Simulation summary

Calculations on calcium gallium arsenide (Ca3GaAs3) (Cmce) with r²SCAN+rVV10 yield a conduction-band density-of-states effective mass of 0.48 m₀, a N_C (300 K) of 8.3e+18 per cm³, a CB1–CB2 separation of 0.40 eV, an effective hole mass of 0.63 m₀, a valence band DOS mass of 0.70 m₀ and a hole effective density of states (Nv) at 300 K of 1.5e+19 per cm³.

With r²SCAN+rVV10, we obtain for CsAgIn2Br8 (P-3) a conduction-band density-of-states effective mass of 0.37 m₀, a N_C (300 K) of 5.6e+18 per cm³, a CB1–CB2 separation of 0.74 eV, an effective hole mass of 5.8 m₀, a valence band DOS mass of 11 m₀ and a hole effective density of states (Nv) at 300 K of 9.4e+20 per cm³.

With r²SCAN+rVV10, we obtain for C5H5BF4KNO (Pbcm) a conduction-band density-of-states effective mass of 18 m₀, a N_C (300 K) of 1.9e+21 per cm³, a CB1–CB2 separation of 0.00 eV, an effective hole mass of 3.9 m₀, a valence band DOS mass of 5.5 m₀ and a hole effective density of states (Nv) at 300 K of 3.3e+20 per cm³.

With r2SCAN, we obtain for KGdBeS3 (Cmcm) a conduction-band density-of-states effective mass of 0.96 m₀, a N_C (300 K) of 2.4e+19 per cm³, an energy separation to the next conduction band of the same spin of 0.14 eV, an effective hole mass of 1.2 m₀, a valence band DOS mass of 3.3 m₀ and a hole effective density of states (Nv) at 300 K of 1.5e+20 per cm³.

With r2SCAN, we obtain for cesium rubidium protactinium oxide (Cs2RbPaO4) (P2/m) a conduction-band density-of-states effective mass of 0.67 m₀, a N_C (300 K) of 1.4e+19 per cm³, a CB1–CB2 separation of 0.62 eV, an effective hole mass of 2.2 m₀, a valence band DOS mass of 2.8 m₀ and a hole effective density of states (Nv) at 300 K of 1.2e+20 per cm³.

With r2SCAN, we obtain for CsP3O8 (P-3) a conduction-band density-of-states effective mass of 0.58 m₀, a N_C (300 K) of 1.1e+19 per cm³, a CB1–CB2 separation of 1.79 eV, an effective hole mass of 3.9 m₀, a valence band DOS mass of 5.9 m₀ and a hole effective density of states (Nv) at 300 K of 3.6e+20 per cm³.

Calculations on Na2LiF3 (Immm) with r2SCAN yield a conduction-band density-of-states effective mass of 0.63 m₀, a N_C (300 K) of 1.3e+19 per cm³, a CB1–CB2 separation of 4.79 eV, an effective hole mass of 6.0 m₀, a valence band DOS mass of 7.7 m₀ and a hole effective density of states (Nv) at 300 K of 5.4e+20 per cm³.

Calculations on RbTlCoO3 (P-1) with r²SCAN+U yield a conduction-band density-of-states effective mass of 0.51 m₀, a N_C (300 K) of 9e+18 per cm³, an energy separation to the next conduction band of the same spin of 1.45 eV, an effective hole mass of 11 m₀, a valence band DOS mass of 12 m₀ and a hole effective density of states (Nv) at 300 K of 1e+21 per cm³.

Calculations on Ag2MgMnO4 (P2/m) with r²SCAN+U yield a conduction-band density-of-states effective mass of 4.6 m₀, a N_C (300 K) of 2.5e+20 per cm³, an energy separation to the next conduction band of the same spin of 0.75 eV, an effective hole mass of 1.1 m₀, a valence band DOS mass of 1.6 m₀ and a hole effective density of states (Nv) at 300 K of 5e+19 per cm³.

Calculations on MgV2O2F6 (P1) with r²SCAN+U yield a conduction-band density-of-states effective mass of 5.0 m₀, a N_C (300 K) of 2.8e+20 per cm³, an energy separation to the next conduction band of the same spin of 0.83 eV, an energy separation to the opposite-spin conduction band minimum of 0.86 eV, an effective hole mass of 10 m₀ and a valence band DOS mass of 15 m₀.

With r2SCAN, we obtain for vanadium(V) oxide (P-1) a conduction-band density-of-states effective mass of 4.7 m₀, a N_C (300 K) of 2.6e+20 per cm³, a CB1–CB2 separation of 0.13 eV, an effective hole mass of 3.9 m₀, a valence band DOS mass of 6.1 m₀ and a hole effective density of states (Nv) at 300 K of 3.8e+20 per cm³.

Calculations on strontium magnesium phosphide (Sr2MgP2) (Ibam) with r²SCAN+rVV10 yield a conduction-band density-of-states effective mass of 0.47 m₀, a N_C (300 K) of 8.1e+18 per cm³, a CB1–CB2 separation of 0.06 eV, an effective hole mass of 0.58 m₀, a valence band DOS mass of 0.75 m₀ and a hole effective density of states (Nv) at 300 K of 1.6e+19 per cm³.

Calculations on Rb4I2BrCl (P2/m) with r²SCAN+rVV10 yield a conduction-band density-of-states effective mass of 0.37 m₀, a N_C (300 K) of 5.8e+18 per cm³, a CB1–CB2 separation of 0.82 eV, an effective hole mass of 3.8 m₀, a valence band DOS mass of 5.2 m₀ and a hole effective density of states (Nv) at 300 K of 3e+20 per cm³.

Calculations on C8H14AgNO5S (P-1) with r²SCAN+rVV10 yield a conduction-band density-of-states effective mass of 6.5 m₀, a N_C (300 K) of 4.2e+20 per cm³, a CB1–CB2 separation of 0.03 eV, an effective hole mass of 2.7 m₀, a valence band DOS mass of 3.8 m₀ and a hole effective density of states (Nv) at 300 K of 1.8e+20 per cm³.

Calculations on CsNa2PSe4 (I-42m) with r²SCAN+rVV10 yield a conduction-band density-of-states effective mass of 0.73 m₀, a N_C (300 K) of 1.6e+19 per cm³, a CB1–CB2 separation of 1.93 eV, an effective hole mass of 2.1 m₀, a valence band DOS mass of 2.6 m₀ and a hole effective density of states (Nv) at 300 K of 1.1e+20 per cm³.

With r²SCAN+rVV10, we obtain for RbGeP (Cm) a conduction-band density-of-states effective mass of 0.96 m₀, a N_C (300 K) of 2.4e+19 per cm³, a CB1–CB2 separation of 0.45 eV, an effective hole mass of 4.6 m₀, a valence band DOS mass of 7.8 m₀ and a hole effective density of states (Nv) at 300 K of 5.4e+20 per cm³.

Calculations on thulium zirconium oxide (Tm4Zr3O12) (P-1) with r2SCAN yield a conduction-band density-of-states effective mass of 2.2 m₀, a N_C (300 K) of 8.3e+19 per cm³, a CB1–CB2 separation of 0.33 eV, an effective hole mass of 3.0 m₀, a valence band DOS mass of 4.8 m₀ and a hole effective density of states (Nv) at 300 K of 2.6e+20 per cm³.

With r2SCAN, we obtain for Rb2Si4O9 (P63/m) a conduction-band density-of-states effective mass of 0.44 m₀, a N_C (300 K) of 7.3e+18 per cm³, a CB1–CB2 separation of 1.93 eV, an effective hole mass of 2.7 m₀, a valence band DOS mass of 5.9 m₀ and a hole effective density of states (Nv) at 300 K of 3.6e+20 per cm³.

With r2SCAN, we obtain for Fr2BeH4 (Pnma) a conduction-band density-of-states effective mass of 1.3 m₀, a N_C (300 K) of 3.7e+19 per cm³, a CB1–CB2 separation of 0.00 eV, an effective hole mass of 3.3 m₀, a valence band DOS mass of 3.7 m₀ and a hole effective density of states (Nv) at 300 K of 1.8e+20 per cm³.

With r2SCAN, we obtain for holmium gold antimonide (Ho3Au3Sb4) (I-43d) a conduction-band density-of-states effective mass of 0.47 m₀, a N_C (300 K) of 8e+18 per cm³, a CB1–CB2 separation of 0.00 eV, an effective hole mass of 1.0 m₀, a valence band DOS mass of 4.6 m₀ and a hole effective density of states (Nv) at 300 K of 2.5e+20 per cm³.

With r²SCAN+U, we obtain for cesium lithium uranium chloride (CsLiUCl6) (P312) a conduction-band density-of-states effective mass of 15 m₀, a N_C (300 K) of 1.4e+21 per cm³, an energy separation to the next conduction band of the same spin of 0.00 eV, an energy separation to the opposite-spin conduction band minimum of 0.93 eV, a valence band DOS mass of 14 m₀ and a hole effective density of states (Nv) at 300 K of 1.3e+21 per cm³.

With r2SCAN, we obtain for strontium copper indium phosphide (SrCuInP2) (C2/m) a conduction-band density-of-states effective mass of 0.52 m₀, a N_C (300 K) of 9.5e+18 per cm³, a CB1–CB2 separation of 0.17 eV, an effective hole mass of 0.32 m₀, a valence band DOS mass of 0.90 m₀ and a hole effective density of states (Nv) at 300 K of 2.1e+19 per cm³.

With r2SCAN, we obtain for PdSe (P42/mbc) a conduction-band density-of-states effective mass of 0.79 m₀, a N_C (300 K) of 1.8e+19 per cm³, a CB1–CB2 separation of 0.00 eV, an effective hole mass of 1.6 m₀, a valence band DOS mass of 1.7 m₀ and a hole effective density of states (Nv) at 300 K of 5.5e+19 per cm³.

With r²SCAN+rVV10, we obtain for GaGeSbSe (P3m1) a conduction-band density-of-states effective mass of 0.18 m₀, a N_C (300 K) of 2e+18 per cm³, a CB1–CB2 separation of 1.36 eV, an effective hole mass of 0.28 m₀, a valence band DOS mass of 0.99 m₀ and a hole effective density of states (Nv) at 300 K of 2.5e+19 per cm³.